Computed values

| Formula | Symmetry | System | Theory | Remark | Result |
|---|---|---|---|---|---|
| Co2NiSi6 (cobalt nickel silicide) | P-3m1 | Ga_Si (next to 4 Co), 1 in 24 | PBEsol | - | D(E) averaged from about 0.4 eV below to about 0.4 eV above E_F 0.291 states/eV per atom |
| Co3NiSi8 | Pm-3m | Ge substituting for Si, 1 in 16 | PBE | - | D(E) averaged from about 0.4 eV below to about 0.4 eV above E_F 0.275 states/eV per atom |
| Si13C3 | Pm | Sb_Si (site 11 of 13), 7.69% Sb | PBE | - | D(E) averaged from about 0.4 eV below to about 0.4 eV above E_F 0.200 states/eV per atom |
| NbW2CrP2 (niobium tungsten chromium phosphide) | P4mm | Mn_Nb, 1 in 4 | PBE | - | D(E) averaged from about 0.4 eV below to about 0.4 eV above E_F 0.592 states/eV per atom; spin polarization near E_F 0.94 %; maximum local spin moment 1.168 μB |
| HfZr2CrN4 (hafnium zirconium chromium nitride) | R3m | Co_Cr, 1 in 4 | LDA | - | D(E) averaged from about 0.4 eV below to about 0.4 eV above E_F 0.304 states/eV per atom; spin polarization near E_F -21.59 %; total spin moment m_s of the cell 8.862 μB; maximum local spin moment 2.084 μB |
| ZrMoS4 (zirconium molybdenum sulfide) | P-6m2 | As_S (next to 3 Zr), 25% As | RPBE | - | D(E) averaged from about 0.4 eV below to about 0.4 eV above E_F 0.280 states/eV per atom |
| TiGeSi | Fdd2 | - | r²SCAN+D3(BJ) | - | D(E) averaged from about 0.4 eV below to about 0.4 eV above E_F 0.325 states/eV per atom |
| Mn3Fe3Co2 intermetallic | P-4m2 | vanadium dopant on a Mn site (next to 4 Fe and 4 Mn), 1 in 12 | PBEsol | doubtful | D(E) averaged from about 0.4 eV below to about 0.4 eV above E_F 1.019 states/eV per atom; spin polarization near E_F 19.20 %; total spin moment m_s of the cell 55.89 μB; maximum local spin moment 2.468 μB |
| NbMoS2Se2 | P-6m2 | - | LDA | doubtful | D(E) averaged from about 0.4 eV below to about 0.4 eV above E_F 0.418 states/eV per atom |
| Nb3WS5Te3 | Cm | - | PBE+D3(BJ) | doubtful | D(E) averaged from about 0.4 eV below to about 0.4 eV above E_F 0.579 states/eV per atom |
| WNb3 intermetallic | Pmmm | Ta_Nb (site 2 of 3), under -0.8% of biaxial strain in the (100) plane ({110} on the underlying cubic axes), 1 in 24 | r2SCAN | - | D(E) averaged from about 0.4 eV below to about 0.4 eV above E_F 0.974 states/eV per atom |
| Mg5Hg3 intermetallic | P63/mcm | Hg_Mg^× (5-fold site), 32-atom cell | PBE+D3(BJ) | - | D(E) averaged from about 0.4 eV below to about 0.4 eV above E_F 0.287 states/eV per atom |
| Co3Pt2Ni3 intermetallic | Pmmm | Pd_Ni (site 2 of 3), 16.7% Pd | LDA | - | D(E) averaged from about 0.4 eV below to about 0.4 eV above E_F 1.341 states/eV per atom; spin polarization near E_F -51.81 %; total spin moment m_s of the cell 15.58 μB; maximum local spin moment 1.764 μB |
| Zr2Fe3Ga | P63/mmc | Zn substituting for Ga, 1 in 6 | r2SCAN | - | D(E) averaged from about 0.4 eV below to about 0.4 eV above E_F 0.654 states/eV per atom; spin polarization near E_F -12.92 %; total spin moment m_s of the cell 23.32 μB; maximum local spin moment 2.045 μB |
| Ga2NP | P3m1 | Ga_P^×, 36-atom cell | PBEsol | - | D(E) averaged from about 0.4 eV below to about 0.4 eV above E_F 0.093 states/eV per atom |
| SnGe3 (tin germanide) | P-4m2 | Ge_i^×, 32-atom cell | rev-vdW-DF2 | - | D(E) averaged from about 0.4 eV below to about 0.4 eV above E_F 0.256 states/eV per atom |